Simulation summary

According to harmonic transition-state theory on r2SCAN+rVV10//rev-vdW-DF2, the reaction Ni(CH3N(CH3)CH2CHN(CH3)CH3)Cl2* → NiCl2* + CH3N(CH3)CH2CHN(CH3)CH3* on Ni/Si-terminated NiSi(010) (axes b < a < c) (remark: the same calculation in rev-vdW-DF2 missed its lab check on barriers; further bonds break past the saddle) has a log10 of the forward rate constant in s⁻¹ (200 °C) of 11.5, a log10 of the forward rate constant in s⁻¹ (300 °C) of 11.8, a log10 of the forward rate constant in s⁻¹ (400 °C) of 12.0 and a log10 of the backward rate constant in s⁻¹ (300 °C, per site at unit coverages) of 2.5.
At the harmonic transition-state theory on r2SCAN+rVV10//rev-vdW-DF2 level, the reaction CHCHCCH* + O* → CHCCHC* + OH* on the Ir(100) surface (remark: the same calculation in rev-vdW-DF2 missed its lab check on barriers) shows a log10 of the forward rate constant in s⁻¹ (200 °C, per site at unit coverages) of 3.2, a log10 of the forward rate constant in s⁻¹ (300 °C, per site at unit coverages) of 4.8, a log10 of the forward rate constant in s⁻¹ (400 °C, per site at unit coverages) of 6.0 and a log10 of the backward rate constant in s⁻¹ (300 °C, per site at unit coverages) of 5.4.
According to harmonic transition-state theory on rev-vdW-DF2, the Cl dissociation step Mo((CH3)3CN)2Cl2* → Mo((CH3)3CN)2Cl* + Cl* on molybdenum(110) at an B precoverage of 24.0 nm⁻² (A = 1.75 nm²) (remark: this method missed its lab check on clean surfaces' barriers; an adsorbed state may be short-lived; the barrier may be far too high, as the path may not begin at the reactant's lowest pose; the search may have missed a lower arrangement of the layer; no saddle was found on the path; may be too fast, as any rise to the separated fragments isn't counted) has a log10 of the forward rate constant in s⁻¹ (200 °C) of 4.5, a log10 of the forward rate constant in s⁻¹ (300 °C) of 6.4 and a log10 of the forward rate constant in s⁻¹ (400 °C) of 7.8.
At the harmonic transition-state theory on optB88-vdW//rev-vdW-DF2 level, the reaction Ru(tmm)(CO)3* → Ru(CH2C(CH)CH2)(CO)3* + H* on Al-terminated RuAl(100) precovered with 1.9 tmm per nm² (1.61 nm² cell, tmm: trimethylenemethane) (remark: the same calculation in rev-vdW-DF2 missed its lab check on clean surfaces' barriers; may be too fast, as any rise to the separated fragments isn't counted) shows a log10 of the forward rate constant in s⁻¹ (200 °C) of 3.5, a log10 of the forward rate constant in s⁻¹ (300 °C) of 5.3 and a log10 of the forward rate constant in s⁻¹ (400 °C) of 6.7.
At the harmonic transition-state theory on optB88-vdW//rev-vdW-DF2 level, the reaction Si2H6* + Cl* → SiH3SiH2* + HCl* on Ru(0001) precovered with 5.9 Cl per nm² (1.02 nm² cell) (remark: the same calculation in rev-vdW-DF2 missed its lab check on clean surfaces' barriers; an adsorbate has partly split; it may split as it lands; the barrier may be too high, as the path starts above the reactants' lowest state; a lower path, on which other bonds change too, may exist; the barrier may be too low, as DFT didn't follow the whole path) shows a log10 of the forward rate constant in s⁻¹ (200 °C, per site at unit coverages) of -6.6, a log10 of the forward rate constant in s⁻¹ (300 °C, per site at unit coverages) of -3.2 and a log10 of the forward rate constant in s⁻¹ (400 °C, per site at unit coverages) of -0.8.
At the harmonic transition-state theory on r2SCAN+rVV10//rev-vdW-DF2 level, Rh(hfac)(CO)2(ads) → Rh(hfac)(CO)(ads) + CO(ads) on Rh(211) bearing 10.1 H atoms per square nanometre (1.78 nm² cell, hfac: hexafluoroacetylacetonate) (remark: the same calculation in rev-vdW-DF2 missed its lab check on clean surfaces' barriers; the slab's lower magnetic state isn't used; may be too fast, as any rise to the separated fragments isn't counted) shows a log10 of the forward rate constant in s⁻¹ (200 °C) of 12.5, a log10 of the forward rate constant in s⁻¹ (300 °C) of 12.6, a log10 of the forward rate constant in s⁻¹ (400 °C) of 12.6 and a log10 of the reaction probability per collision from the gas (300 °C, if the layer doesn't block it) of 0.0.
According to harmonic transition-state theory on rev-vdW-DF2, the reaction Cu(P(CH3)3)(acac)* → Cu(CH3C(O)CHC(CH2)O)(P(CH3)3)* + H* on Al-terminated θ-CuAl2(001) precovered with 15.9 Al per nm² (1.83 nm² cell, acac: acetylacetonate) (remark: this method missed its lab check on clean surfaces' barriers; an adsorbed state may be short-lived; the surface itself rearranges; may be too fast, as any rise to the separated fragments isn't counted) has a log10 of the forward rate constant in s⁻¹ (200 °C) of 2.2, a log10 of the forward rate constant in s⁻¹ (300 °C) of 4.2 and a log10 of the forward rate constant in s⁻¹ (400 °C) of 5.6.
According to harmonic transition-state theory on optB88-vdW//rev-vdW-DF2, the dissociation of adsorbed Al(CH2CHCH2)(C2H5)2 into adsorbed Al(CH2CHCH2)(C2H5) and C2H5 on the Al-terminated Ni2Al3(10-11) surface (remark: the same calculation in rev-vdW-DF2 missed its lab check on barriers; the barrier may be too low, as DFT didn't follow the whole path) has a log10 of the forward rate constant in s⁻¹ (200 °C) of 9.1, a log10 of the forward rate constant in s⁻¹ (300 °C) of 9.7, a log10 of the forward rate constant in s⁻¹ (400 °C) of 10.0, a log10 of the backward rate constant in s⁻¹ (300 °C, per site at unit coverages) of 4.7 and a log10 of the reaction probability per collision from the gas (300 °C) of 0.0.
At the harmonic transition-state theory on r2SCAN+rVV10//rev-vdW-DF2 level, the surface step SiH3N(CH3)2* → N(CH3)2* + SiH3* on Si-terminated C54-TiSi2(111) with a preadsorbed Si coverage of 8.8 nm⁻² (A = 1.36 nm²) (remark: the same calculation in rev-vdW-DF2 missed its lab check on clean surfaces' barriers) shows a log10 of the forward rate constant in s⁻¹ (200 °C) of 5.8, a log10 of the forward rate constant in s⁻¹ (300 °C) of 6.9, a log10 of the forward rate constant in s⁻¹ (400 °C) of 7.7, a log10 of the backward rate constant in s⁻¹ (300 °C, per site at unit coverages) of 2.3 and a log10 of the reaction probability per collision from the gas (300 °C) of -3.0.
According to harmonic transition-state theory on r2SCAN+rVV10//rev-vdW-DF2, NH3* + F* -> NH2* + HF* on Hf/N-terminated HfN (100) (remark: the same calculation in rev-vdW-DF2 missed its lab check on barriers; freeing the products takes more than this barrier; the path's real top is probably higher; only an estimate, as no saddle converged; a reactant or product has no intact minimum) has a log10 of the forward rate constant in s⁻¹ (200 °C, per site at unit coverages) of -4.9, a log10 of the forward rate constant in s⁻¹ (300 °C, per site at unit coverages) of -1.8 and a log10 of the forward rate constant in s⁻¹ (400 °C, per site at unit coverages) of 0.3.
According to harmonic transition-state theory on r2SCAN+rVV10//rev-vdW-DF2, RhCl(CO)2* → RhCl(CO)* + CO* on Al/Rh-terminated RhAl(110) with 15.8 Rh/nm² preadsorbed (A = 1.01 nm²) (remark: the same calculation in rev-vdW-DF2 missed its lab check on clean surfaces' barriers; the surface itself rearranges; may be too fast, as any rise to the separated fragments isn't counted) has a log10 of the forward rate constant in s⁻¹ (200 °C) of 10.6, a log10 of the forward rate constant in s⁻¹ (300 °C) of 11.0, a log10 of the forward rate constant in s⁻¹ (400 °C) of 11.3 and a log10 of the reaction probability per collision from the gas (300 °C) of 0.0.
According to harmonic transition-state theory on optB88-vdW//rev-vdW-DF2, the reaction MoF5* → MoF4* + F* on Si-terminated tetragonal MoSi2(112) precovered with 19.4 Mo per nm² (1.24 nm² cell) (remark: the same calculation in rev-vdW-DF2 missed its lab check on clean surfaces' barriers; the surface itself rearranges; an adsorbed state may be short-lived; it may split as it lands; the barrier may be far too high, as the top wasn't joined to the reactant; no saddle, as the path falls straight to the products; may be too fast, as any rise to the separated fragments isn't counted; further bonds break past the saddle) has a log10 of the forward rate constant in s⁻¹ (200 °C) of 8.0, a log10 of the forward rate constant in s⁻¹ (300 °C) of 9.0 and a log10 of the forward rate constant in s⁻¹ (400 °C) of 9.6.
According to harmonic transition-state theory on rev-vdW-DF2, the reaction Al(CH3CH(CH2)CH3)(Me-amd)* → Al(Me-amd)* + CH3CH(CH2)CH3* on Al/Cu-terminated η2-CuAl(001) (axes b < c < a) (Me-amd: N,N'-dimethylacetamidinate) (remark: this method missed its lab check on barriers; a much lower path may exist) has a log10 of the forward rate constant in s⁻¹ (200 °C) of -0.8, a log10 of the forward rate constant in s⁻¹ (300 °C) of 2.3, a log10 of the forward rate constant in s⁻¹ (400 °C) of 4.4 and a log10 of the backward rate constant in s⁻¹ (300 °C, per site at unit coverages) of 6.9.